* RuGa$_{2}$Al$_{4}$ in No. 63: r²SCAN net spin moment 0.00 Bohr magnetons per atom
* Rb$_{2}$Sb$_{3}$ in No. 69: r²SCAN+rVV10 net spin moment 0.00 Bohr magnetons per atom
* Sc$_{5}$MgAl$_{4}$ in No. 123: r²SCAN net spin moment 0.00 Bohr magnetons per atom
* MnZrO$_{4}$ in No. 13: r²SCAN net spin moment 0.00 Bohr magnetons per atom
* NaCuIn$_{2}$S$_{4}$ in No. 121: r²SCAN+rVV10 net spin moment 0.00 Bohr magnetons per atom
* ZrTiHSe in No. 129: r²SCAN+rVV10 net spin moment 0.00 Bohr magnetons per atom
* CaB$_{2}$O$_{4}$-I: PBEsol net spin moment 0.00 Bohr magnetons per atom
* BaLaScOsSiO$_{3}$ in No. 129: r²SCAN net spin moment 0.00 Bohr magnetons per atom